Calculated properties

We ran revPBE+D3 on LaAuSb2 [#129] and found that its B0 is 77 GPa.

In experiments on MgCu2 (Fd-3m), the bulk modulus is 87.99 GPa (298 K, adiabatic). When C15 MgCu2 is calculated with LDA, the B0 is 117 GPa.